Calculations on an ordered monolayer of the alcohol C8H18O (R-OH → RO* + H*, R = octyl, H* on a surface anion) on bare Cu2O(111) surface (4.84 molecules per square nanometre, with 3 in the computational cell) with rev-vdW-DF2 (remark: this kind of calculation missed its lab check; such tilts were far too large; a non-stoichiometric surface may be more stable; not every molecule is bonded to the surface; protons moved, so the layer isn't quite the equation's product; includes a rearrangement of the surface) yield an average tilt of the tails away from the perpendicular to the surface of 33 deg.
Calculations on an ordered monolayer of C6H6O (R-OH → RO* + ½ H2, R = phenyl) on bare Cu(111) surface (5.21 molecules per square nanometre, with 2 in the computational cell) with rev-vdW-DF2 (remark: this kind of calculation missed its lab check; such tilts were far too large) yield an average tilt of the tails away from the perpendicular to the surface of 4.5 deg.
With rev-vdW-DF2, we obtain for an ordered monolayer of the phosphonic acid C6H7O3P (R-PO(OH)2 → RPO3H* + ½ H2, R = phenyl) on bare Mo(110) surface (4.77 molecules per square nanometre, with 2 in the computational cell) (remark: this kind of calculation missed its lab check; such tilts were far too large) an average tilt of the tails away from the perpendicular to the surface of 4 deg.
Calculations on an ordered monolayer of the alkene C8H8 (Ge-H* + R-CH=CH2 → Ge-CH2CH2R*, R = phenyl) on (2×1) phase of H on Ge(100) with all dimers doubly occupied (one H per dimer atom) (3.13 molecules per square nanometre, with 2 in the computational cell) with rev-vdW-DF2 (remark: this kind of calculation missed its lab check; such tilts were far too large) yield an average tilt of the tails away from the perpendicular to the surface of 26 deg.
Calculations on an ordered monolayer of the thiol C11H24OS (R-SH → RS* + H*, R = 11-hydroxyundecyl, H* on a surface anion) on (001) face of bare monoclinic HfO2 (2.53 molecules per square nanometre, with 2 in the computational cell) with rev-vdW-DF2 (remark: this kind of calculation missed its lab check; such tilts were far too large; includes a rearrangement of the surface) yield an average tilt of the tails away from the perpendicular to the surface of 64.5 deg.
Calculations on an ordered monolayer of the thiol C11H25NS (R-SH → RS* + H*, R = 11-aminoundecyl, H* on a surface anion) on bare α-Al2O3(0001) (3.41 molecules per nm², 2 per cell) with rev-vdW-DF2 (remark: this kind of calculation missed its lab check; such tilts were far too large) yield an average tilt of the tails away from the perpendicular to the surface of 54 deg.
Calculations on an ordered monolayer of the phosphonic acid C12H27O3P (R-PO(OH)2 → RPO3H* + ½ H2, R = dodecyl) on bare Ta(110) surface (5.21 molecules per square nanometre, with 2 in the computational cell) with rev-vdW-DF2 (remark: this kind of calculation missed its lab check; such tilts were far too large) yield an average tilt of the tails away from the perpendicular to the surface of 25 deg.
Calculations on an ordered monolayer of the aminosilane C10H17NSi (O-H* + R-SiMe2(NMe2) → O-SiMe2R* + HNMe2, R = phenyl) on hydroxylated α-quartz SiO2(0001) (9.7 geminal silanols/nm²) (1.95 molecules per square nanometre, with 2 in the computational cell) with rev-vdW-DF2 (remark: this kind of calculation missed its lab check; such tilts were far too large) yield an average tilt of the tails away from the perpendicular to the surface of 59.5 deg.